At the transition-state theory on rev-vdW-DF2//r2SCAN+rVV10 level, the reaction PH3(g) + H* → PH2* + H2(g) (exchange with a surface group; the two bonds swap partners) at a surface Si atom on H-covered Si(111) (1.15 nm² cell) (remark: not checked against measurements) shows a base-10 logarithm of the per-site rate (s⁻¹, per free site) of barrier crossing from the gas at 1 Torr and 400 °C of -10.8, a base-10 logarithm of the per-site rate (s⁻¹, per free site) of barrier crossing from the gas at 1 Torr and 600 °C of -7.6, a base-10 logarithm of the per-site rate (s⁻¹, per free site) of barrier crossing from the gas at 1 Torr and 800 °C of -5.5 and a base-10 logarithm of the per-site rate (s⁻¹, per free site) of barrier crossing from the gas at 1 Torr and 1000 °C of -4.0.

According to transition-state theory on rev-vdW-DF2//r2SCAN+rVV10, the etch step (*O)2SiF2 + H2O(g) → (*O)SiF2(OH) + *OH (H2O breaking the Si-O back bond) on amorphous SiO2 with 4.1 OH per nm² (at a site where one Si atom starts bonded to F at 1.58, F at 1.58, O at 1.59, O at 1.61 Å, 1.45 nm² cell) (remark: r2SCAN+rVV10 missed its lab check on barriers; one patch of a glass that a learned potential made; one site of one small amorphous model; the reference surface relaxed to a lower form; the surface is metastable, as it has a lower form) has a log10 of the rate per empty site in s⁻¹ for gas-phase reactant at 1 Torr crossing the barrier at 25 °C of -7.3, a log10 of the rate per empty site in s⁻¹ for gas-phase reactant at 1 Torr crossing the barrier at 250 °C of -3.4, a log10 of the rate per empty site in s⁻¹ for gas-phase reactant at 1 Torr crossing the barrier at 600 °C of -1.2, a lg(k/s⁻¹) at 25 °C, reactant already adsorbed of -0.9, a lg(k/s⁻¹) at 250 °C, reactant already adsorbed of 4.9 and a lg(k/s⁻¹) at 600 °C, reactant already adsorbed of 8.0.

At the transition-state theory on HSE06-D3(BJ)//r2SCAN+rVV10 level, the reaction PH3(g) + Cl* → PH2* + HCl(g) (exchange with a surface group; the two bonds swap partners) at a surface Ge atom next to Si on Cl-covered Si(001)-2×1 (2.36 nm² cell) (remark: not checked against measurements) shows a base-10 logarithm of the per-site rate (s⁻¹, per free site) of barrier crossing from the gas at 1 Torr and 400 °C of -1.3, a base-10 logarithm of the per-site rate (s⁻¹, per free site) of barrier crossing from the gas at 1 Torr and 600 °C of -0.4, a base-10 logarithm of the per-site rate (s⁻¹, per free site) of barrier crossing from the gas at 1 Torr and 800 °C of 0.2 and a base-10 logarithm of the per-site rate (s⁻¹, per free site) of barrier crossing from the gas at 1 Torr and 1000 °C of 0.6.